Formula; Symmetry; Functional; Shear modulus [GPa]; Young's modulus [GPa]; Poisson ratio; Density [g/cm³]; Hydrostatic bulk modulus [GPa]; Universal anisotropy index; observed
CoAsS; Pca21; r2SCAN; 120; 281; 0.17; 6.41; 143; 0.19; density 6.33 g/cm³ (cobaltite, from specific gravity)
NbMnRu2; P4/mmm; r2SCAN; 112; 289; 0.29; 9.88; 228; 0.16; -
Mo6Nb5Ta; Immm; r2SCAN; 78.1; 210; 0.35; 10.1; 229; 0.74; -
Ru2CrSi; Fm-3m; r2SCAN; 166; 414; 0.25; 9.23; 273; 0.01; -
Fe2B3; P63/mmc; r2SCAN; 173; 434; 0.25; 6.18; 285; 1.2; -
tetragonal AgTmTe2; -; r²SCAN+rVV10; 24.9; 64.2; 0.29; 7.80; 50.6; 0.75; density 7.78 g/cm³ (tetragonal, AgGdTe2 type, X-ray)
VAs; Cmcm; r2SCAN; 79.3; 191; 0.21; 6.39; 102; 1.3; VAs (Pnma): density 6.28 g/cm³
TeSe2; R-3m; r²SCAN+rVV10; 14.9; 38.3; 0.29; 5.64; 26.6; 3.0; -